An In atom (bonded to 6 O and 1 H; to 6 O without the defect; 1.93 Å from the defect) at interstitial H (charge -1; as H on metal; nearest metals Zn at 1.7 Å, In at 1.9 Å, Zn at 2.4 Å, In at 3.1 Å and Ga at 3.5 Å) in amorphous InGaZnO4 was studied in HSE06 on r2SCAN geometries (remark: such values missed their lab check, which had only other elements; a learned potential made the glass; usually not the lowest form at this charge), where its C_Q (e²qQ/h) of ¹¹⁵In equals 165 MHz.